Formula & Symmetry & Method & Remark & Energy of formation [eV per atom] \\
\hline
Cs$_{3}$Br$_{2}$Cl & Cmcm, no. 63 & mBEEF & - & -2.13 \\
SrPd2As2 & I4/mmm & WC & doubtful: it includes the strain energy of another functional's geometry & -0.78 \\